monoclinic ordered Sn0.25Ge0.5Si0.25 (Cm) was studied in DFT (PBE), where its mean Ge–neighbor distance (4 nearest neighbors) equals 2.537 Å and its mean Sn–neighbor distance (4 nearest neighbors) equals 2.649 Å.